Computed values

According to DFT-r2SCAN, an In atom (neighbours O at 2.14, 2.14, 2.19, 2.20 and 2.39 Å; H at 1.78 Å; nearest metal In at 2.97 Å; 1.78 Å from the defect) at interstitial H (charge -1; as H on metal; nearest metals In at 1.8 Å, In at 1.9 Å, In at 2.9 Å, In at 3.0 Å and Ga at 3.7 Å) in amorphous In-Ga oxide (In:Ga = 2:1) (remark: not checked against measurements; a learned potential made the glass; usually not the lowest form at this charge; without the cell's charged background, about 0.2 eV higher per unit of positive charge; with the core hole its sign may differ) has an initial-state In 1s binding-energy shift (relative to its element's mean in the defect-free film) of -0.21 eV and an initial-state In 1s binding-energy shift (relative to the same atom without the defect) of -0.50 eV.